At the PBEsol on r2SCAN+rVV10 geometries level, a perovskite SrZrO3 supercell of 8 formula units with 1 Sr replaced by Bi and another 1 by Na (lowest-energy config. found, stress = 0, SG P1, pseudocubic a ≤ b ≤ c) (remark: not checked against measurements; functionals give different space groups) shows an average a-axis dynamical effective charge of strontium of 2.46 e, an average Sr Born charge Z* parallel to b of 2.55 e, an average Born effective charge of Sr along the c axis of 2.52 e, an average a-axis dynamical effective charge of bismuth of 4.69 e, an average Bi Born charge Z* parallel to b of 3.93 e and an average Born effective charge of Bi along the c axis of 4.15 e.
At the PBEsol on r2SCAN+rVV10 geometries level, a perovskite SrHfO3 supercell of 8 formula units with 1 Hf replaced by In and another 1 by Nb (lowest-energy configuration found, zero stress, space group P-1, pseudocubic axes with a ≤ b ≤ c) (remark: not checked against measurements) shows an average a-axis dynamical effective charge of strontium of 2.48 e, an average Sr Born charge Z* parallel to b of 2.54 e, an average Born effective charge of Sr along the c axis of 2.54 e, an average a-axis dynamical effective charge of hafnium of 5.76 e, an average Hf Born charge Z* parallel to b of 5.76 e and an average Born effective charge of Hf along the c axis of 5.70 e.